Calculated properties

compound  space group  system  functional  remark  result  measured
C6H10ClNPbS2  P-1  -  rVV10  doubtful: it relaxed to a cell whose proportions differ from the given one's by over 8%  lowest Γ-point phonon frequency excluding acoustic modes (imaginary reported as negative) 30.29 cm^-1  -
Rb2KAs  P63/mmc  -  MACE-MPA-0 (machine-learned potential)  -  lowest Γ-point phonon frequency excluding acoustic modes (imaginary reported as negative) 41.20 cm^-1  -
AsAuP  P2_13  -  PET-OMAD-S (machine-learned potential)  -  lowest Γ-point phonon frequency excluding acoustic modes (imaginary reported as negative) 65.31 cm^-1  -
NiPd2Sn4  C2/m  -  MACE-MPA-0 (machine-learned potential)  -  lowest Γ-point phonon frequency excluding acoustic modes (imaginary reported as negative) 47.85 cm^-1  -
BaO9V4  Pmmn  -  CHGNet 0.3.0 (machine-learned potential)  -  lowest Γ-point phonon frequency excluding acoustic modes (imaginary reported as negative) 39.61 cm^-1  -
In4Se3 (tetraindium triselenide)  R-3m  -  PET-OMAD-S (machine-learned potential)  -  lowest Γ-point phonon frequency excluding acoustic modes (imaginary reported as negative) 35.28 cm^-1  -
Co2Mn3  C2/m  -  MACE-MPA-0 (machine-learned potential)  not the ground state  lowest Γ-point phonon frequency excluding acoustic modes (imaginary reported as negative) 131.1 cm^-1  -
ZnSiO3  R32  -1% biaxial strain in the (0001) plane  PBEsol  -  lowest Γ-point phonon frequency excluding acoustic modes (imaginary reported as negative) 93.98 cm^-1; mean electronic dielectric constant ε∞ 3.866; n_avg (long-wavelength limit, mean over directions) 1.966; birefringence n∥ − n⊥ relative to the optic axis -0.039  unstrained ZnSiO3 (amorphous): refractive index 1.65 (at 589 nm)
CeV2  P6/mmm  -  PBEsol  -  lowest Γ-point phonon frequency excluding acoustic modes (imaginary reported as negative) -98.22 cm^-1  -
Rb2AgAuH6  I4/mmm  -  PET-MAD-S 1.6 (machine-learned potential)  -  lowest Γ-point phonon frequency excluding acoustic modes (imaginary reported as negative) 61.65 cm^-1  -
CuHfRhZn  I-4m2  -  PET-OMat-S (machine-learned potential)  -  lowest Γ-point phonon frequency excluding acoustic modes (imaginary reported as negative) 109.9 cm^-1  -
Al4CoHf2  Cm  -  PET-OMat-S (machine-learned potential)  -  lowest Γ-point phonon frequency excluding acoustic modes (imaginary reported as negative) 54.64 cm^-1  -
HgMg5S4Se2  P3m1  -  SevenNet-0 (machine-learned potential)  -  lowest Γ-point phonon frequency excluding acoustic modes (imaginary reported as negative) 23.42 cm^-1  -
Co5CrTi6  Cmmm  -  PBEsol  -  lowest Γ-point phonon frequency excluding acoustic modes (imaginary reported as negative) 142.3 cm^-1  -
Al4CaSc  Pmma  -  SevenNet-l3i5 (machine-learned potential)  -  lowest Γ-point phonon frequency excluding acoustic modes (imaginary reported as negative) 114.6 cm^-1  -
C10H4Cl4N2O2  C2/c  pressure: 1.5 GPa  MACE-MPA-0+D3(BJ) (machine-learned potential)  -  lowest Γ-point phonon frequency excluding acoustic modes (imaginary reported as negative) 31.64 cm^-1  -
CH3SiNO  Pnma  at 6 GPa  rVV10  -  lowest Γ-point phonon frequency excluding acoustic modes (imaginary reported as negative) 83.21 cm^-1  -
PoSe2  R-3m  -  rev-vdW-DF2  -  lowest Γ-point phonon frequency excluding acoustic modes (imaginary reported as negative) 18.64 cm^-1  -
Ti4NbCo5  P4/mmm  -  SevenNet-0 (machine-learned potential)  -  lowest Γ-point phonon frequency excluding acoustic modes (imaginary reported as negative) 38.84 cm^-1  -
AuO8P3  C2/m  -  PBEsol  -  lowest Γ-point phonon frequency excluding acoustic modes (imaginary reported as negative) -95.44 cm^-1; mean electronic dielectric constant ε∞ 2.973; 589 nm reflectivity 8.221 %; refractive index at 589 nm 1.804; absorption index k at 589 nm 0.000; refractive index at 193 nm 2.232  -
RbLiPb2S3  Cm  -  PBEsol  -  lowest Γ-point phonon frequency excluding acoustic modes (imaginary reported as negative) 43.25 cm^-1  -
MoPb2Ti3  Cmmm  -  SevenNet-l3i5 (machine-learned potential)  -  lowest Γ-point phonon frequency excluding acoustic modes (imaginary reported as negative) 70.02 cm^-1  -
Mn3CoNi4  I4/mmm  -  SevenNet-0 (machine-learned potential)  doubtful: it relaxed to a cell whose proportions differ from the given one's by over 8%  lowest Γ-point phonon frequency excluding acoustic modes (imaginary reported as negative) 116.4 cm^-1  -
C4H3BrN2  P21/c  at 1 GPa  rVV10  -  lowest Γ-point phonon frequency excluding acoustic modes (imaginary reported as negative) 27.21 cm^-1  -